We ran PBE on Be2Ti2O5 [C2/m] and found that its density is 3.93 g/cm³, its formation energy ΔE_cp relative to the most competing phases is 45 meV/atom, its cohesive energy (E_coh) is 6.51 eV/atom and its total DOS at the Fermi energy is 0.31 per eV per atom. We ran r2SCAN on YMg3N3 [R-3m] and found that its density is 3.68 g/cm³, its formation energy ΔE_cp relative to the most competing phases is 49 meV/atom and its cohesive energy (E_coh) is 4.54 eV/atom. When Fr2HfI6 [Fm-3m] is calculated with r2SCAN+rVV10, the E_f is -1.44 eV/atom. We ran r2SCAN+rVV10 on RbAlGe3O8 [P-1] and found that its E_f is -2.21 eV/atom. When Be3N2 [P63/mmc] is calculated with r2SCAN, the G-modulus is 189.1 GPa and the Young modulus is 442 GPa. We ran r2SCAN on antiperovskite MgNi3C (remark: the magnetic order is undecided) and found that its net magnetization is 0.11 μ_B/atom. When SrBiO2Cl [Cmcm] is calculated with HSE06, the cell volume per atom is 20.2 A^3/atom. We ran r2SCAN on BeBO2F [P-6m2] and found that its net magnetization is 0.00 μ_B/atom. We ran r2SCAN on CsNaMn4P4 [P-3m1] and found that its E_f is -0.59 eV/atom. When Mg3MnS4 [P-43m] is calculated with r2SCAN+rVV10, the net magnetization is 0.00 μ_B/atom. We ran r2SCAN on Zn3Al2Se6 [R3] and found that its net magnetization is 0.00 μ_B/atom. We ran r2SCAN on Pd6Si2P [P-62m] and found that its cell volume per atom is 14.1 A^3/atom. When PdTa2Se6 [C2/m] is calculated with r2SCAN+rVV10, the net magnetization is 0.00 μ_B/atom. When Te2Cl [Cm] is calculated with r2SCAN+rVV10, the E_f is -0.33 eV/atom. When CoCrN2 [I-42d] is calculated with r2SCANh, the net magnetization is 0.25 μ_B/atom. We ran r2SCAN on K3Ni6Ge2P4 [Cm] and found that its E_f is -0.48 eV/atom.